DFT results

* GaLiO2 (I41/amd): r2SCAN enthalpy of formation -2.16 eV atom⁻¹
* MoLiNaO4 (P4122): DD-r2SCANH with spin-orbit coupling excess of the smallest direct bandgap over the fundamental bandgap at the DD-r2SCANH level 0.00 eV